According to PET-OMAD-S (machine-learned potential), Ca3PdAs4 in Immm, orthorhombic (remark: without LO-TO splitting) has a top zone-centre optical mode of 269 1/cm.

At the hybrid DFT (HSE06) level, KLa2NbO6 in C2/m, monoclinic ((001)-plane biaxial strain: +2%) (remark: without LO-TO splitting) shows a top zone-centre optical mode of 806 1/cm.

According to DFT (r2SCAN), ZnGa2GeN4 in I-42m, tetragonal (remark: without LO-TO splitting) has a top zone-centre optical mode of 734 1/cm.

According to SevenNet-l3i5 (machine-learned potential), NbRuRhAl in I-4m2 (remark: without LO-TO splitting) has a top zone-centre optical mode of 277 1/cm.

At the PET-MAD-S 1.6 (machine-learned potential) level, NbSi3CGe3 in Pmm2, orthorhombic (remark: without LO-TO splitting) shows a top zone-centre optical mode of 657 1/cm.

According to hybrid DFT (HSE06), CsKIn2O2 in Cm, monoclinic (remark: without LO-TO splitting) has a top zone-centre optical mode of 397 1/cm.

According to DFT-PBEsol, LaZrAs2 in R-3m, rhombohedral (remark: without LO-TO splitting) has a top zone-centre optical mode of 223 1/cm.

According to DFT (r2SCAN), SnSe2O6 in P21/c, monoclinic (remark: without LO-TO splitting) has a top zone-centre optical mode of 888 1/cm.

According to DFT (r2SCAN), beta-HfMo2O8 in C2/c (+2% biaxial strain in the (001) plane) (remark: without LO-TO splitting) has a top zone-centre optical mode of 1027 1/cm.

At the DFT-PBEsol level, Mo7Ir in Pm-3, cubic (remark: without LO-TO splitting) shows a top zone-centre optical mode of 283 1/cm.

At the DFT-PBEsol level, Hf2CSb in R-3m, rhombohedral (remark: without LO-TO splitting) shows a top zone-centre optical mode of 588 1/cm.

According to hybrid DFT (HSE06), In3Ga2Al2P7 in I-4m2, tetragonal (remark: without LO-TO splitting) has a top zone-centre optical mode of 455 1/cm.

At the DFT-PBEsol level, Si5C in P3m1, trigonal (remark: without LO-TO splitting) shows a top zone-centre optical mode of 719 1/cm.

At the DFT (r2SCAN) level, yttrium pyrogermanate (Y2Ge2O7) in C2/m, monoclinic ((001)-plane biaxial strain: +1%) (remark: without LO-TO splitting) shows a top zone-centre optical mode of 952 1/cm.

According to Stillinger-Weber (force field), Cd2HgSeTe2 in Cm, monoclinic (remark: without LO-TO splitting) has a top zone-centre optical mode of 233 1/cm.

According to DFT (r2SCAN), InAl3Sb2As2 in Cm, monoclinic (+1.6% biaxial (010) strain at constant perpendicular cell length) (remark: without LO-TO splitting) has a top zone-centre optical mode of 337 1/cm.